{"compound": "TlLuCoTeO7", "space_group": "Imma", "method": "r²SCAN+U", "magnetic moment [μB/atom]": 0.0}
{"compound": "Cd7Sb2Te4", "space_group": "C2/c", "method": "r²SCAN+rVV10", "volume [Å³/atom]": 33}
{"compound": "wurtzite BeSe", "space_group": "P63mc", "method": "DFT-HSE06", "calculated band gap [eV]": 4.1, "measured": "BeSe (adamantine, F-43m): band gap 4.3 eV (300 K)"}
{"compound": "Er2RhSi3", "space_group": "P6_3/mmc", "method": "DFT-r2SCAN", "remark": "4f moments left out", "magnetic moment [μB/atom]": 0.0}
{"compound": "Eu4Hf13N21", "space_group": "C2/m", "system": "neutral N vacancy, N-rich", "method": "DFT-r2SCAN", "formation energy [eV]": 0.8}
{"compound": "CuCd2InS4", "space_group": "I-42m", "method": "r²SCANh", "calculated band gap [eV]": 1.3}
{"compound": "Na2CrO3", "space_group": "Cc", "system": "(010) surface plane", "method": "DFT-r2SCAN", "ionization potential [eV]": 1.7}
{"compound": "MgBeSn2P4", "space_group": "I-4", "system": "(121) surface plane", "method": "DFT-r2SCAN", "surface energy [J/m2]": 0.9}